According to HSE06, the La_Zn defect in ordered Mg₀.₅Zn₀.₅O in Pmc2₁ (ordered alloy) has a closest lanthanum–oxygen distance, charge state +1 of 2.24 angstrom and an off-center displacement of La (charge state +1) of 0.06 angstrom. According to r2SCAN, the La_In defect in bixbyite In₂O₃ (substitutional on Wyckoff letter d (multiplicity 24), surrounded by 6 oxygen atoms averaging 2.19 Å away) (remark: this charge state isn't settled) has a closest lanthanum–oxygen distance, charge state +2 of 2.32 angstrom and an off-center displacement of La (charge state +2) of 0.20 angstrom.